First-principles data

gaseous Ti(NH3) (name: amminetitanium) was studied in ωB97X-D3(BJ), where its zero-point energy correction equals 1.006 eV, its harmonic wavenumber of the lowest-frequency vibration equals 263 cm^-1 and its harmonic wavenumber of the highest-frequency mode equals 3568 cm^-1.

Within optB88-vdW//rev-vdW-DF2, the reaction MoO2F* → MoO2* + F* on Mo(110) precovered with 7.1 C per nm² (1.12 nm² cell) (remark: the same calculation in rev-vdW-DF2 missed its lab check on clean surfaces' barriers; the layer has a lower arrangement that the search missed; the barrier may be too high, as the path starts above the reactants' lowest state; the surface itself rearranges; the search may have missed a lower arrangement of the layer; may include a further rebuilding of the surface; DFT didn't follow the whole path) is found to have a transition-state destabilisation relative to the clean surface, both energies referenced to the gas (positive = less stable) of -0.53 eV.

Within r²SCAN on r²SCAN+rVV10 geometries, a C atom (bonded to 2 H and C, and to Hf of the surface; one of 2 alike) of intact adsorbed C2H4 on bare monoclinic HfO2(-111) (coverage 0.76 per nm²) is found to have an initial-state Bader charge of C (no core hole) of -0.10 e, a QTAIM charge of C in the presence of the core hole, including the hole's charge of -1.25 e, an increase in the adsorbate's Bader electron population with the core hole (an overestimate of the charge transfer) of 0.20 and a range of initial-state C 1s core-level shifts among like atoms (max − min) of 0.11 eV.

gaseous Ge(SiMe3)Cl3 was studied in PBE0-D3(BJ), where its molecular dipole equals 4.96 D, its highest occupied molecular orbital (HOMO) energy equals -8.04 eV, its theoretical HOMO-LUMO energy gap equals 6.88 eV, its zero-point vibrational energy (ZPVE) equals 304.3 kJ mol⁻¹, its S°(298 K) equals 490 J/(mol K) and its ω of the strongest IR band (harmonic) equals 864 cm^-1.

Within harmonic transition-state theory on optB88-vdW//rev-vdW-DF2, the reaction CH3O* → CH3* + O* on Si-terminated ZrSi2(021) (axes c < a < b) (remark: the same calculation in rev-vdW-DF2 missed its lab check on barriers) is found to have a log10 of the rate constant of the forward reaction in s⁻¹ at 200 °C of -1.8, a log10 of the rate constant of the forward reaction in s⁻¹ at 300 °C of 0.8, a log10 of the rate constant of the forward reaction in s⁻¹ at 400 °C of 2.7 and a common logarithm of the rate constant of the back reaction in s⁻¹ per site, at 300 °C and unit coverages of -11.6.

Within optB88-vdW//r²SCAN+rVV10, the reaction HfCl4 → HfCl3* + Cl* at a full inhibitor layer of acetic acid (bound by AcOH → C2H3O2* + ½ H2; 6.7 per nm²) on bare Cu(111) slab (A = 1.48 nm² per cell) (remark: not checked against measurements; the inhibitors move aside, over an unknown barrier) is found to have a reaction energy before product desorption, relative to the separated reactants of -1.87 eV.

cleavage of fluorine from surface-bound CF3CCHC(CF2)O, with CF2CCHC(CF2)O and F both staying adsorbed, on θ-CuAl2(001) terminated by aluminum was studied in harmonic transition-state theory on r²SCAN+rVV10//rev-vdW-DF2 (remark: the same calculation in rev-vdW-DF2 missed its lab check on barriers; the barrier may be far too high, as the path may not begin at the reactant's lowest pose), where its log10 of the rate constant of the forward reaction in s⁻¹ at 200 °C equals 5.4, its log10 of the rate constant of the forward reaction in s⁻¹ at 300 °C equals 6.7, its log10 of the rate constant of the forward reaction in s⁻¹ at 400 °C equals 7.5 and its common logarithm of the rate constant of the back reaction in s⁻¹ per site, at 300 °C and unit coverages equals -3.2.

a free-standing (001) film of 7 cation layers cut from monoclinic (P21/c) Hf0.5Zr0.5O2 (Hf and Zr in alternate planes, bare) was studied in r²SCAN+rVV10 (remark: not checked against measurements), where its surface excess stress parallel to the cell edge of length 5.11 Å (positive values indicate tension) equals 2.99 N/m, its transverse surface stress (90° to the 5.11 Å cell axis, tensile > 0) equals 4.39 N/m and its absolute value of the shear surface stress τxy with x parallel to the 5.11 Å lattice vector equals 0.15 N/m.

The reaction Si3H8(g) → SiH(SiH3)2* + H* (dissociative adsorption) at neighbouring atoms of two dimers in one row (bare Ge and bare Ge) on 2×1 reconstruction of the clean Si(001) surface (A = 2.36 nm² per surface cell) was studied in transition-state theory on rev-vdW-DF2//r²SCAN+rVV10 (remark: r2SCAN+rVV10 missed its lab check on barriers; a state with two lone dangling bonds may have a lower, spin-polarized form), where its lg(r/s⁻¹) per free surface site, gas → TS, 1 Torr, 400 °C equals 1.5, its lg(r/s⁻¹) per free surface site, gas → TS, 1 Torr, 600 °C equals 1.3, its lg(r/s⁻¹) per free surface site, gas → TS, 1 Torr, 800 °C equals 1.3, its lg(r/s⁻¹) per free surface site, gas → TS, 1 Torr, 1000 °C equals 1.3, its log10 of the rate constant in s⁻¹ from the adsorbed state at 400 °C equals 8.9 and its log10 of the rate constant in s⁻¹ from the adsorbed state at 600 °C equals 9.7.

Aluminum-site boron in cubic AlSb (aluminum antimonide) (F-43m, No. 216) (neutral charge state) was studied in HSE06 (partly with r²SCAN force constants) + T-matrix and Boltzmann transport (remark: the same calculation in r2SCAN missed its lab check), where its lattice thermal conductivity at 300 K for a defect concentration of 1 × 10¹⁷ cm⁻³ equals 68.5 W/m-K, its lattice thermal conductivity at 300 K for a defect concentration of 1 × 10¹⁸ cm⁻³ equals 67.3 W/m-K, its 300 K lattice thermal conductivity at a defect density of 1E19 cm-3 equals 59.2 W/m-K, its lattice thermal conductivity at 300 K for a defect concentration of 1 × 10²⁰ cm⁻³ equals 36.7 W/m-K and its phonon thermal conductivity at 300 K and a defect density of 1 × 10²¹ cm⁻³ equals 16.4 W/m-K.

The oxygen vacancy in α-alumina (charge -1, spin 1/2, about C1 symmetry, nucleus: Al with 3 O at 1.92 to 2.03 Å, 2.68 Å from the atom with the most spin) was studied in r²SCAN on HSE06 geometries (remark: this charge is never the stable one), where its quadrupole coupling constant CQ(²⁷Al) equals 11.4 MHz and its integrated spin magnetization in the atom's Voronoi volume equals 0.222 electrons.

The reaction O-H* + SiH(NMe2)3 → O-Si(NMe2)3* + H2 (SiH(NMe2)3 = tris(dimethylamino)silane) on amorphous SiO2 with 4.1 OH per nm² (1.45 nm² cell) was studied in ωB97M-V//r²SCAN+rVV10 (remark: not checked against measurements; one patch of a glass that a learned potential made; the slab has a lower form), where its reaction energy before product desorption, relative to the separated reactants equals -1.96 eV, its overall reaction energy, separated reactants to separated products equals -1.87 eV, its reaction energy from the separated reactants to the separated products, with the surface annealed equals -1.96 eV and its desorption energy of the gaseous by-product equals 0.08 eV.

anatase TiO2 with 1 La for Ti and 1 interstitial Li in 8 formula units (lowest arrangement found, stress-free) was studied in r²SCAN+rVV10 (remark: this method missed its lab check; the rutile cell is partly reconstructed; these methods wrongly put other TiO2 phases below rutile), where its energy relative to rutile equals -28.1 meV per formula unit.

An In atom (with a share of the trapped electrons; neighbours O at 2.09, 2.18, 2.24 and 2.38 Å; nearest metal In at 2.80 Å; 2.05 Å from the defect) at an O vacancy holding one H (charge -1; as H on metal; the missing O was bonded to 3 In; nearest metals In at 2.1 Å, In at 2.1 Å, In at 2.3 Å, In at 3.5 Å and Zn at 3.5 Å) in amorphous In-Zn oxide (In:Zn = 1:5) was studied in DFT-r2SCAN (remark: not checked against measurements; a learned potential made the glass; it may ionize in a larger cell; metals trap two of the electrons, and in HSE06 such forms are almost never as stable as charge +1; without the cell's charged background, about 0.2 eV higher per unit of positive charge; with the core hole its sign may differ), where its ΔEB(In 1s, initial state) with respect to the pristine-film In average equals -0.01 eV and its initial-state In 1s core-level binding energy shift relative to the same atom in the defect-free structure equals -0.18 eV.

An O atom (of a hydroxyl; neighbours In at 2.15 Å (which has 6 O), Zn at 2.25 Å (5 O), In at 2.31 Å (6 O); H at 0.975 Å; 0.97 Å from the defect) at interstitial H (charge -1; as a hydroxyl; nearest metals Ga at 2.7 Å, In at 2.8 Å, In at 2.8 Å, Zn at 2.9 Å and In at 2.9 Å) in amorphous InGaZnO4 was studied in LAK on r²SCAN geometries (remark: such values missed their lab check; a learned potential made the glass; it may ionize in a larger cell; metals trap two of the electrons, and in HSE06 such forms are almost never as stable as charge +1), where its ¹⁷O quadrupolar coupling constant C_Q equals -5.92 MHz and its asymmetry ηQ of the quadrupole coupling tensor equals 0.48.

antipolar orthorhombic (Pbca) Hf0.5Zr0.5O2 with Ti on 25% of the cation sites (stress-free, one quasi-random Hf12Zr12Ti8O64 cell) was studied in r²SCAN+rVV10 (remark: not checked against measurements), where its shortest cell edge in the pseudocubic setting equals 4.930 angstrom, its intermediate-length cell edge in the pseudocubic setting equals 5.001 angstrom and its long-axis lattice parameter of the pseudocubic cell equals 5.172 angstrom.

Within HSE06-D3(BJ)//r²SCAN+rVV10, MoO2Cl2 adsorbed on a full inhibitor layer of aniline (bound by aniline + OH* → C6H6N* + H2O; 2.3 per nm²), less one molecule per cell, on hydroxylated monoclinic ZrO2(-111) facet bearing 4.5 bridging OH groups per square nanometer (A = 1.33 nm² per cell) (remark: not checked against measurements; includes a rearrangement of the surface) is found to have a molecular adsorption energy, E(surface + molecule) − E(surface) − E(molecule) of -2.31 eV.

Within CCSD(T)//ωB97X-D3(BJ), the gas-phase dissociative electron attachment e⁻ + GaMe(OSiH3) → Ga(OSiH3)⁻ + CH3 (remark: not checked against measurements) is found to have a 0 K thermochemical limit for the reaction of 0.78 eV.

The reaction H(g) → H(surface) on H-adsorbed InP(110) (θ = 4.1 H/nm², initially adsorbate-free surface) (surface area of 1.47 nm² per cell) was studied in RPBE//r²SCAN+rVV10 (remark: r2SCAN+rVV10 missed its lab check on metals), where its mean ΔE_rxn from zero up to this coverage equals -2.34 eV.

monoclinic CuP2 (copper diphosphide) (P21/c, No. 14) was studied in rev-vdW-DF2 (remark: not checked against measurements), where its E_form (from solid Cu and black phosphorus) equals -0.13 eV atom⁻¹.

Within PBEsol (partly with r²SCAN force constants) + T-matrix and Boltzmann transport, B on Ge's site in diamond-cubic Ge (Fd-3m) (charge -1, no free-carrier scattering, 1e20 defects/cm³) (remark: the same calculation in r2SCAN missed its lab check on dopants that give free carriers; from a small supercell, whose images affect the defect strongly; the host's gap nearly or wholly closes in this functional) is found to have a 200 K lattice thermal conductivity of 60.4 W/m-K, a 400 K lattice thermal conductivity of 30.3 W/m-K and a 600 K lattice thermal conductivity of 19.8 W/m-K.

Within transition-state theory on rev-vdW-DF2//r²SCAN+rVV10, the reaction SiH2Cl2(g) → SiHCl2* + H* (dissociative adsorption) at the two atoms of one dimer (bare Si and bare Si) on clean Si0.75Ge0.25(001)-(2×1) with ain-plane = a_Si (ε = −1.0%) (A = 2.36 nm² per surface cell) (remark: r2SCAN+rVV10 missed its lab check on barriers; one random arrangement of the alloy) is found to have a log10 of the rate constant in s⁻¹ from the adsorbed state at 800 °C of 10.6 and a log10 of the rate constant in s⁻¹ from the adsorbed state at 1000 °C of 10.8.

the wet-etch step in which HF and H3O⁺ in water jointly break the Al-O bond of the Al2O3 cluster model Al(OH)F(H2O)-OAl(OH)2(H2O) (via initial addition of the incoming ligand to the metal, 1 M etchant as a preformed complex, 3 added explicit waters) was studied in B3LYP-D4/C-PCM (remark: this method missed its lab check; the metal has fewer neighbors than in many solids, so may react far more easily than its film; the metal may hold too few waters; ωB97M-V's barriers on metals are below measured ones; forms with a further bridge, which can be much lower, were left out), where its ΔG at 25 °C from the lower to the upper of the two points defining the ωB97M-V barrier equals 45.0 kJ mol⁻¹.

A Cl atom (in Cl2Si; bonded to Si, and to Ru of the surface) of reacted SiH2Cl2 (split into Cl2Si (on Ru) and 2 × H (on Ru)) on Ru(0001) (clean surface) (adsorbate coverage of 0.99 per nm²) was studied in PBEsol ΔSCF on r²SCAN+rVV10 geometries (remark: not checked against measurements; other products may be lower), where its Cl 2p3/2 core-level shift (CLS) from Cl bound to Si in gas-phase SiH2Cl2 after conversion to the vacuum scale by adding the adsorbate-free surface's work function equals -2.41 eV.